Calculated properties

Crystal  Space group  System  Functional  Remark  Result
oxygen interstitial (O_i) in amorphous Ga-Zn oxide with Ga:Zn = 5:1  -  site hosting a peroxide anion at net defect charge 0, cation–O distances 1.98 Å (Ga) and 2.02 Å (Zn) for one atom, 1.89 Å (Ga) and 2.06 Å (Zn) for the other, electron chemical potential at the CBM, ½O$_2$ reference state  r²SCAN  a learned potential made the glass; not checked against measurements, and a related check on crystals missed; a single hole may be bound too weakly; one site in one model  charged-state formation energy (q = -1) -0.35 eV
amorphous In-Ga-Zn-O (In:Ga:Zn = 3:1:1)  -  In atom (neighbours O at 2.09, 2.12, 2.14 and 2.21 Å; H at 1.75 Å; nearest metal Ga at 3.11 Å; 1.75 Å from the defect) at an O vacancy with one H 2.2 Å away (charge -1; as H on metal; the missing O was bonded to 4 In; the metals nearest to the vacant site are In at 1.8 Å, In at 2.0 Å, In at 2.4 Å, In at 2.6 Å and In at 3.7 Å)  r²SCAN  not checked against measurements; a learned potential made the glass; it may ionize in a larger cell; metals trap two of the electrons, and in HSE06 such forms are almost never as stable as charge +1; without the cell's charged background, about 0.2 eV higher per unit of positive charge; with the core hole its sign may differ  initial-state In 1s core-level shift (CLS) from the mean In binding energy in the defect-free film 0.06 eV; initial-state ΔBE(In 1s) vs. the same atom without the defect -0.27 eV
clean Ir(111) single-crystal surface  -  ordered monolayer of the alkyne C12H5F17 (R-C≡CH → RCC* + ½ H2, R = 1H,1H,2H,2H-perfluorodecyl), 2.24 molecules/nm², 1 per cell  BEEF-vdW on rev-vdW-DF2 geometries  this kind of calculation missed its lab check; such changes were mostly too negative  Φ$_{coated}$ − Φ$_{uncoated}$ -0.37 eV
monoclinic HfO$_2$  P2$_1$/c  Zr substituting for Hf complexed with S substituting for O, lowest formation energy configuration for each q  HSE06  not checked against measurements  relaxation volume for q = +2, E$_F$ at the VBM 7.5 Å^3; relaxation volume at charge +2, Fermi level at the bottom of the conduction band 7.6 Å^3; strain derivative of the defect formation energy, dE_f/dε, for biaxial tension in the (001) plane, q = +2, E$_F$ at the VBM -193 meV/%; slope of defect formation energy vs. tensile strain, uniaxial stress along [100], charge +2, Fermi level at the valence band edge -7 meV/%
elementary step Mo(NH3)(CO)6* → Mo(CO)6* + NH3* on the Mo/N termination of β-Mo2N(001)  -  -  harmonic transition-state theory on RPBE//rev-vdW-DF2  only an estimate, as no saddle converged  200 °C forward rate constant, log10(k/s⁻¹) 11.4; 300 °C forward rate constant, log10(k/s⁻¹) 12.1; 400 °C forward rate constant, log10(k/s⁻¹) 12.6
Ta  Im-3m  Ar on Ta's site at the 1/2⟨111⟩ edge dislocation, Burgers vector 1/2⟨111⟩, line along ⟨112⟩, glide plane (110), one defect per 8.0 Å of line  GGA-PBEsol  the same calculation in r2SCAN missed its lab check  dislocation binding energy E$_b$ (E$_b$ > 0 means attraction) 1.13 eV
unmodified RuAl (110) surface  -  ordered monolayer of the carboxylic acid C19H38O2 (R-COOH → RCOO* + ½ H2, R = octadecyl), 3.19 molecules/nm², 2 per cell  BEEF-vdW on rev-vdW-DF2 geometries  not checked against measurements; r2SCAN+rVV10's magnetism here may be an artefact  ΔE$_{rxn}$ per molecule (vs uncoated surface + gas, negative if favourable) -2.13 eV; work function of the surface without the monolayer 4.91 eV
amorphous InGaZnO$_4$ slab bearing 6.9 OH per square nanometer of surface  -  band of the bend of OH bonded to Ga and In (the lower in wavenumber of 2 such; one mode per cell) at the reacting site after the step O-GaMe2* + H2O → O-GaMe(OH)* + CH4 (earlier: GaMe3 binds at O-H and loses Me as CH4), lateral cell size 1.2 nm²  r2SCAN+rVV10  not checked against measurements; one small patch, and a learned potential made the glass; the product may have lower forms  IR intensity per cell with the field normal to the surface 7.9 km/mol
alpha-cristobalite SiO$_2$ (101) surface carrying 4.9 × 10¹⁴ single silanols/cm²  -  band of the bend of OH bonded to Si (mixed with the Si-O stretch of OH bonded to Si; motion of the slab's own bonds; the higher in wavenumber of 2 such; one mode per cell) at the reacting site after the step Mg-O-H* + HfCl4 → Mg-O-HfCl3* + HCl (earlier: MgCp2 binds at O-H and loses Cp as CpH, then H2O replaces the grafted group's Cp with OH, releasing CpH), lateral cell size 1.6 nm²  GGA-PBEsol  not checked against measurements; the product may have lower forms  IR intensity per cell with the field normal to the surface 15 km/mol
reaction Ni(dmap)* → Ni* + dmap* on Al-terminated Ni2Al3(10-11)  -  dmap: 1-dimethylamino-2-propoxide  RPBE//rev-vdW-DF2  this method puts whole depositions too far uphill  reaction energy with each species adsorbed separately 0.25 eV
amorphous Ga-Zn-O with Ga:Zn = 2:1  -  11 O atoms (those within 4 Å of the defect) at an O vacancy (charge 0; the missing O was bonded to 3 Ga; nearest metals Ga at 1.4 Å, Ga at 1.9 Å, Ga at 2.7 Å, Zn at 3.2 Å and Ga at 3.5 Å)  r²SCAN  not checked against measurements; a learned potential made the glass  average defect-induced change in the initial-state O 1s binding energy of the same atoms -0.34 eV
interstitial C near the interface of Al2O3 on 4H-SiC(0001)  -  2.8 Å into the amorphous Al2O3 from interface 1, the Si face, (0001), of 4H-SiC against Al2O3, bonded to 1 Al + 2 O at charge +2, bonded to 2 Al + 1 H + 1 O at charge -2, Fermi level at the VBM of 4H-SiC, against graphite  HSE06  one site in one model; its rebonding leaves an atom further out short of a bond; the defect moves or rebonds away from this site; not checked against measurements  ΔH$_f$ (q = 0) 3.97 eV; ΔH$_f$ (q = -1) 5.84 eV; ΔH$_f$ (q = -2) 8.50 eV
Ti(CH3C(CH3)O) adsorbed on Si/Ti-terminated Ti5Si3(0001)  -  -  rev-vdW-DF2  this method missed its lab check  E$_{form}$ using solid Ti and CH$_4$, H$_2$O and H$_2$ gases as references 0.08 eV
near-interface O dangling bond bonded to two Al for a-Al$_2$O$_3$ on 1L-WSe$_2$  -  1.3 Å into the amorphous Al2O3 from interface 1, total charge 0, reaction: O-H + H′2 → O-H′ + HH′  RPBE + transition-state theory with a kT/h prefactor  one path at one site in one model; not checked against measurements  order of magnitude, log10(k/s⁻¹), of the forward rate with zero-point vibrational energy correction at 125 °C 3.9; order of magnitude, log10(k/s⁻¹), of the forward rate with zero-point vibrational energy correction at 400 °C 7.8; log10(k$_{rev}$/s⁻¹) with zero-point energy correction at 125 °C 3.9; log10(k$_{rev}$/s⁻¹) with zero-point energy correction at 400 °C 7.8
adsorbate-free 4H-SiC(11$\bar{2}$0) surface  -  C atom (in CH3O; bonded to 3 H and O) of reacted MeOH (split into CH3O (on Si) and H (on C)), coverage 0.93 × 10¹⁴ cm⁻²  r2SCAN+rVV10  other products may be lower  minimum C–H bond length 1.09 Å; max. C-H bond distance 1.10 Å; C–O bond length 1.42 Å; vertical offset Δz from the highest non-H atom of the pre-adsorption surface 2.3 Å
rutile TiO2  P42/mnm  Pd on Ti's site, charge +1, spin 1/2, about C1 symmetry, nucleus: Ti with 6 O at 1.82 to 2.19 Å, 2.19 Å from the atom with the most spin  HSE06  hardly checked against measurements for such a metal; a lower, rearranged state exists  ⁴⁷Ti principal hyperfine coupling constant (smallest in magnitude) 1.99 MHz; principal titanium-47 hyperfine parameter of intermediate magnitude 2.26 MHz; largest-magnitude principal value of the ⁴⁷Ti hyperfine tensor 2.35 MHz; core correction A$_{1c}$ to the isotropic ⁴⁷Ti HFCC -0.77 MHz
the reaction HfCl4* + SiH3* → HfCl3* + SiH3Cl* on Si-terminated HfSi(210) (axes b < c < a)  -  -  RPBE//rev-vdW-DF2  -  ΔE‡ from the separately adsorbed reactants 1.02 eV
CH$_3$OH* → CH$_3$* + OH* elementary step on molybdenum (110) with 2.3 acac ligands per square nanometre  -  1.75 nm² cell, acac: acetylacetonate  rev-vdW-DF2  not checked against measurements; the layer rearranges into a lower form than its reference; the layer has a lower arrangement that the search missed  reaction energy with each species adsorbed separately -1.70 eV
amorphous In-Zn-O with In:Zn = 5:1  -  O atom (bonded to 4 In; 2.91 Å from the defect) at an O vacancy (charge 0; the missing O was bonded to 3 In; nearest metals In at 1.7 Å, In at 1.8 Å, In at 2.1 Å, In at 3.5 Å and In at 3.8 Å)  LAK on r2SCAN geometries  such values missed their lab check; a learned potential made the glass; it may ionize in a larger cell  electric quadrupole coupling constant C_Q of the O-17 nucleus 4.38 MHz
amorphous ZrF$_4$  -  reaction Zr(OCH3)2* + F* + CH3OH(g) → Zr(OCH3)3* + HF(g) at a top Zr atom (originally bonded to 6 F), lateral cell area of 1.39 nm²  rev-vdW-DF2//r2SCAN+rVV10  not checked against measurements; a state may be metastable; one site of one small amorphous model  ΔE$_{rxn}$ for the ligand-uptake step 0.27 eV
ZB InP  -  interstitial N atom, neutral charge state, 1 unpaired electron, defect concentration 1 × 10²⁰ cm⁻³  r2SCAN + T-matrix and Boltzmann transport  this method missed its lab check; leaves out scattering by the defect's spin or reorientation; rough, as an atom is too loosely held to be harmonic  phonon thermal conductivity at room temperature including only the defect's force-constant perturbation and not its mass 24.7 W/m-K
a parallel bilayer of CdI2 midway between AbC AbC and AbC BcA stacking  -  sites lettered from the bottom, anions in capitals  optB86b-vdW  not checked against measurements; sensitive to the choice of valence shells  energy difference ΔE from the AbC AbC configuration 19.09 meV per unit cell; vdW gap d$_{vdW}$ (atomic plane to atomic plane) 3.558 Å
SnF$_4$(001)  -  ligand transfer F* + AlCl(CH3)2 → CH3* + AlFCl(CH3), which hands CH3 to a top Sn atom (originally bonded to 6 F), lateral cell area of 1.65 nm²  HSE06-D3(BJ)//r2SCAN+rVV10  not checked against measurements  reactant adsorption energy before reaction (negative means binding) -0.75 eV; net reaction energy including product desorption, relative to the separated reactants -1.91 eV; reaction energy from the separated reactants to the adsorbed products, before desorption -2.94 eV; desorption energy of the volatile product 1.03 eV
additional Cl adatom on Al/Rh-terminated RhAl(110) already covered with 5.9 Cl per nm²  -  simulation cell of 1.01 nm² in the surface plane  rev-vdW-DF2  this method missed its lab check on clean surfaces  adsorption energy, with more negative values meaning stronger binding -2.96 eV; ΔΔE_ads vs. clean surface (positive = weaker binding) 0.59 eV
Rh(acac)(CO)2 adsorbed on Rh(111) precovered with 3.8 CO per nm²  -  1.57 nm² cell, acac: acetylacetonate  rev-vdW-DF2  -  maximum Rh–C bond distance in the adsorbate 2.05 Å
zinc-blende GaP  F-43m  N on P's site next to a vacancy of P, charge -1, C1 symmetry, local vibrational mode: the 3rd highest of 3  r²SCAN  -  fraction of the mode's kinetic energy localized on the defect's N atom 0.85; angle between ⟨111⟩ and the displacement of the defect N atom 3 deg
cobalt silicide CoSi$_2$  Fm$\bar{3}$m  random substitution of cobalt by nickel, defect-to-lattice-site ratio 5.8:100, corresponding to 17% of the cobalt positions  LDA on PBEsol geometries  -  Fermi-level DOS per atom 0.28 states/(eV atom)
Ga_Zr substitutional defect in amorphous Ru$_{50}$Zr$_{50}$  -  averaged over sites  r²SCAN  this method missed its lab check; a learned potential made the glass; only 1 site gave a value; sites were chosen for an easy hop of the host's atom  excess activation energy of vacancy-mediated hopping over Zr's own (hop barrier difference less vacancy binding) -0.12 eV
amorphous In-Ga-Zn oxide (In:Ga:Zn = 2:1:2)  -  O atom (bonded to 1 In, 1 Ga and 2 Zn; 3.07 Å from the defect) at interstitial H (charge -1; as a hydroxyl; nearest metals Zn at 2.5 Å, In at 2.7 Å, In at 2.8 Å, In at 3.0 Å and Zn at 3.1 Å)  HSE06 on r2SCAN geometries  such values missed their lab check; a learned potential made the glass; metals trap two of the electrons, and in HSE06 such forms are almost never as stable as charge +1; includes a lasting rearrangement of the glass  electric quadrupole coupling constant C_Q of the O-17 nucleus 2.73 MHz
CCCC(CF)O* → CCCC(C)O* + F*, Al/Cu-terminated η2-CuAl(001), axes b < c < a  -  -  harmonic transition-state theory on rev-vdW-DF2  this method missed its lab check on barriers; the surface itself rearranges  200 °C forward rate constant, log10(k/s⁻¹) 9.5; 300 °C forward rate constant, log10(k/s⁻¹) 10.2; 400 °C forward rate constant, log10(k/s⁻¹) 10.7; lg(k$_{rev}$/s⁻¹) at 300 °C, site-normalised, unit coverages -9.1
a-ZrSiO$_4$  -  reaction Si-O + H2 → Si-H + H-O of one molecule with one Si-O bond, for one 1.59 Å Si–O bond chosen for a low-energy transition state, attacked Si bonded to 4 O, leaving O bonded to 1 Si and 1 Zr with a bond angle of 126°  r2SCAN on r2SCAN+rVV10 geometries  not checked against measurements; a learned potential made the glass; the search is unsure in glasses with a metal  pre-reaction complex (PRC) formation energy from the free gas molecule and the empty glass host 0.18 eV
amorphous In-Ga-Zn oxide (In:Ga:Zn = 4:1:1)  -  In atom (bonded to 5 O; to 6 O without the defect; 2.50 Å from the defect) at an O vacancy (charge +2; the missing O was bonded to 2 In, 1 Ga and 1 Zn; nearest metals Zn at 2.2 Å, Ga at 2.3 Å, In at 2.5 Å, In at 2.5 Å and Ga at 3.2 Å)  r²SCAN  not checked against measurements; a learned potential made the glass; includes a lasting rearrangement of the glass; without the cell's charged background, about 0.2 eV higher per unit of positive charge; with the core hole its sign may differ  initial-state In 1s core-level shift (CLS) from the mean In binding energy in the defect-free film 0.14 eV; initial-state ΔBE(In 1s) vs. the same atom without the defect 0.01 eV